| Crystal | Case | Theory | Remark | Result |
|---|---|---|---|---|
| CH3CH* -> CH2CH* + H* on PtSi(011) with Si termination, in the b < a < c setting | - | optB88-vdW//rev-vdW-DF2 | not checked against measurements | ΔE_rxn (species adsorbed separately) -0.57 eV |
| reaction Ru(CH2C(CH)CH2)(CO)3* → Ru(CO)3* + CH2C(CH)CH2* on Ru/Si-terminated CsCl-type RuSi(110) | - | rev-vdW-DF2 | this method puts whole depositions too far uphill | ΔE_rxn (species adsorbed separately) -0.07 eV |
| the reaction Ti(CH3NCH2)(N(CH3)2)* → Ti(N(CH3)2)* + CH3NCH2* on Si-terminated TiSi(210) (axes b < c < a) | - | rev-vdW-DF2 | this method puts whole depositions too far uphill | ΔE_rxn (species adsorbed separately) 1.00 eV |
| bare W(110) | reaction Si(nPr)(OMe)3 → C6H15O3Si* + H* (by C-H scission; Si(nPr)(OMe)3 = trimethoxy(propyl)silane), 1.13 nm² cell | RPBE//r²SCAN+rVV10 | not checked against measurements; other bonds change too | reaction energy with the products still adsorbed and the surface annealed, referenced to the separated reactants -0.71 eV |
| *NiHCl → *NiCl + *H on the Al/Ni-terminated NiAl(110) facet | - | optB88-vdW//rev-vdW-DF2 | this method puts whole depositions too far uphill | ΔE_rxn (species adsorbed separately) 0.13 eV |
| otherwise adsorbate-free Si(001)-(2×1) | reaction AsH2* → AsH* + H* (decomposition of an adsorbed fragment; the group's H moves to a surface Si atom that is two bonds from its site, and its As atom bonds to a surface Si atom that is two bonds from its site) at the two atoms of one dimer (Si-AsH2 and Si-H), 2.36 nm² surface cell | r²SCAN+rVV10 | not checked against measurements; a bare dimer is flat rather than buckled in some state; its electronic state is in doubt | ΔE_rxn -0.73 eV |
| reaction BN(C(CH3)(NCH(CH3)2))(CH(CH3)2)* → iPr-amd* + B* on Cu(111) | iPr-amd: N,N'-diisopropylacetamidinate | rev-vdW-DF2 | not checked against measurements | ΔE_rxn (species adsorbed separately) 2.03 eV |
| OH-terminated amorphous SiO2 (4.1 OH nm⁻²) | reaction O-H* + MoOCl4 → O-MoOCl3* + HCl at a full inhibitor layer of ethanol (bound by EtOH + OH* → C2H5O* + H2O; 3.4 per nm²), less one molecule per cell,, 1.45 nm² supercell | rev-vdW-DF2//r²SCAN+rVV10 | not checked against measurements; one patch of a glass that a learned potential made; the slab has a lower form | ΔE_r for forming the adsorbed products from the non-interacting reactants -0.25 eV |
| *CH3NC(CH3)O + *O → *CH3C(O)NCH2 + *OH on Ru(10-15) | - | optB88-vdW//rev-vdW-DF2 | not checked against measurements | ΔE_rxn (species adsorbed separately) 0.42 eV |
| elementary step cyclo[CCH2CH2CHCHCH2CH2CH]* + O* -> cyclo[CCH2CH2CCHCH2CH2CH]* + OH* on the Ir(211) surface | - | RPBE//rev-vdW-DF2 | not checked against measurements | ΔE_rxn (species adsorbed separately) 0.02 eV |
| reaction step from Zn(C2H5)2F* and MoO2F* to MoO2(C2H5)F* and Zn(C2H5)F* on the Mo(110) facet | - | r²SCAN+rVV10//rev-vdW-DF2 | this method puts whole depositions too far uphill; a bond is so stretched that an adsorbate may be little more than its pieces | ΔE_rxn (species adsorbed separately) -0.12 eV |
| amorphous MoO3 with 4.1 OH per nm² (a model of molybdenum's native oxide) | reaction O-[C3H9Si]* + Hf(NMe2)4 → O-Hf(NMe2)3* + [C3H9Si]NMe2 (Hf(NMe2)4 = tetrakis(dimethylamido)hafnium) at a full inhibitor layer of (dimethylamino)trimethylsilane (bound by SiMe3(NMe2) + H* → SiC3H9* + C2H7N; 2.7 per nm²), 1.46 nm² cell | r²SCAN+rVV10 | not checked against measurements; its electronic state is in doubt; one patch of a glass that a learned potential made | E(separated products) − E(separated reactants) -1.09 eV |